DFT results

Q: What does PBE give for Al8 La1 Mn4 [I4/mmm]?
A: The density of states N(E) averaged over approximately EF ± 0.4 eV is 0.676 states/eV per atom, the near-EF spin polarization is -18.42 % and the maximum spin magnetic moment on a single atom is 2.225 Bohr magnetons.

Task: estimate the PBE result for W5Ge3 [P63/mcm] (on the lattice of Ta5Ge3).
Answer: density of states N(E) averaged over approximately EF ± 0.4 eV 0.791 states/eV per atom